Simulation summary

a learned potential, at 300 K with vibrations, on a structure that the potential relaxed and DFT didn't run on Fe2 O12 Te4 Zn1 (I-42d, no. 122) finished: V(300 K) from an ML potential including phonons = 16.08 Å^3/atom
DFT-PBE run on LiNbO3-type lithium metatantalate finished: net magnetic moment μ = 0.00 Bohr magnetons per atom
DFT-PBE run on Gd1 N2 Y1 (R-3m, no. 166) finished: ΔH_f = -1.62 eV per atom
DFT (r2SCAN) run on zirconium oxide (I4_1/acd, no. 142) finished: ΔH_f = -3.69 eV per atom [lab value: ZrO2 (phase not stated): formation enthalpy -1097.5 kJ/mol (298 K)]
r²SCAN+U run on Co1 La2 O6 Rh1 (C2/m, no. 12) finished: largest atomic magnetic moment = 2.62 Bohr magnetons, μ_0M = 0.38 T, abs((N_↑ − N_↓)/(N_↑ + N_↓)) at E_F = 98 %, magnetic energy difference ΔE = E_other − E_FM (lowest-energy other order) = 6 meV per magnetic atom
r²SCAN+U run on F6 Fe1 Mo1 (P4/m, no. 83) finished: density = 3.66 g/cm^3, decomposition energy (negative if stable) = 28 meV per atom
r²SCAN+U+rVV10 run on Mn2 Mo1 O4 (C2/c, no. 15) finished: net magnetic moment μ = 0.00 Bohr magnetons per atom
DFT (r2SCAN) run on In2 Lu4 O1 (I4/mmm, no. 139) finished: shear modulus = 48.8 GPa, elastic modulus = 121 GPa
DFT (r2SCAN) run on B1 Ir5 Ni1 Sc2 (I4mm, no. 107) finished: atomic volume = 13.9 Å^3/atom
DFT (r2SCAN) run on O6 Rh2 U1 (P4_2/mnm, no. 136) finished: calculated min. direct gap = 0.72 eV
hybrid DFT (HSE06) run on Cu1 Na1 S1 (P4/nmm, no. 129) finished: calculated min. direct gap = 1.60 eV, density = 3.89 g/cm^3, decomposition energy (negative if stable) = 37 meV per atom
hybrid DFT (HSE06) run on F1 Fr1 I1 (P2_1/c, no. 14) finished: calculated min. direct gap = 3.06 eV